Computed values

TiSSe (P3m1), neutral Ti vacancy, 27-atom cell, chemical potentials of the pure elements by PBE+D3(BJ) => ΔEf 6.0 eV
Sc2In3Al3N8 (Cmm2), neutral antisite In on the Sc sublattice (site 1 of 2), 32-atom cell, chemical potentials of the pure elements by DFT-LDA (remark: doubtful: it includes the strain energy of another functional's geometry) => ΔEf 3.2 eV
ordered Ge1.5Si1.5N4 (P-6), neutral Ge vacancy, 42-atom cell, chemical potentials of the pure elements by r2SCAN+D3(BJ)-ATM (remark: doubtful: it includes the strain energy of another functional's geometry) => ΔEf 9.2 eV
1T-HfS2 (P-3m1), neutral Hf vacancy, under -3% of biaxial strain in the (0001) plane, 27-atom cell, Hf-rich by vdW-DF2 (remark: doubtful: it includes the strain energy of another functional's geometry) => ΔEf 6.6 eV
Li3Sb (lithium antimonide) (Pm-3m), neutral Li vacancy (site 2 of 2), Li-rich limit, 32-atom supercell by MACE-MPA-0 (machine-learned potential) => ΔEf 0.9 eV
Ba2TiTaO6 (P4/mmm), neutral Ba vacancy, 30-atom cell, chemical potentials of the pure elements by GGA-PBE => ΔEf 3.2 eV
Ti2HfCN2 (I4/mmm), neutral antisite Ti on the Hf sublattice, 30-atom cell, chemical potentials of the pure elements by GGA-PBE (remark: doubtful: it includes the strain energy of another functional's geometry) => ΔEf -0.4 eV
InGa4AlAs6 (P3m1), neutral antisite Al on the As sublattice (site 3 of 6), 36-atom cell, chemical potentials of the pure elements by DFT-LDA (remark: doubtful: it includes the strain energy of another functional's geometry) => ΔEf 2.2 eV
Al3As2Sb (Imm2), neutral Sb vacancy, 30-atom cell, from the pure elements by GGA-PBEsol => ΔEf 3.0 eV
MnVO4 (Pmn21), neutral O vacancy (next to 2 Mn and 1 V), 24-atom cell, chemical potentials of the pure elements by GGA-PBE => ΔEf 2.7 eV
MnPtFe6 (P4/mmm), neutral Fe-on-Mn antisite, 32-atom cell, from the pure elements by GGA-PBEsol (remark: doubtful) => ΔEf 0.3 eV
PbSi5C6 (P3m1), neutral interstitial Cu atom, 36-atom cell, chemical potentials of the pure elements by GGA-PBEsol => ΔEf 4.4 eV
C16 Zr2Ni (I4/mcm), neutral interstitial H atom, Ni-rich limit, 24-atom supercell by GGA-PBE => ΔEf -0.6 eV
CuPt-ordered In0.5Ga0.5As (R3m), neutral antisite As on the Ga sublattice, 28-atom cell, chemical potentials of the pure elements by PET-OMat-S (machine-learned potential) => ΔEf 1.5 eV
YAgMg (P31m), neutral Mg vacancy (9-fold site), 27-atom cell, chemical potentials of the pure elements by MACE-MPA-0 (machine-learned potential) => ΔEf 0.8 eV
Hf3ZrN4 (Cm), neutral C interstitial, 40-atom cell, from the pure elements by GGA-PBEsol (remark: doubtful: it includes the strain energy of another functional's geometry) => ΔEf 3.8 eV